{"compound": "NdZn2Si2", "space_group": "I4/mmm", "method": "DFT (PBEsol)", "calculated bandgap energy [eV]": 0.00}
{"compound": "Sr2TiMoO6", "space_group": "I4/m, No. 87", "system": "(110) plane strained biaxially by +2%", "method": "DFT (PBEsol)", "calculated bandgap energy [eV]": 0.00}